| compound | case | method | remark | initial-state Sn 3d core-level binding-energy shift relative to the perfect crystal (single atom 4.7 Å from the defect center, lower value of the 2 inequivalent sites at that distance) [eV] | initial-state Sn 3d core-level shift (CLS, binding-energy scale) from pristine bulk for one atom in the shell 4.7 Å from the defect center, higher in value of the shell's 2 site classes [eV] |
|---|---|---|---|---|---|
| tetragonal SnO | vacancy–fluorine complex (VSn–FO), charge state -1 | r2SCAN meta-GGA | such values missed their lab check, which had only other elements | -0.42 | -0.12 |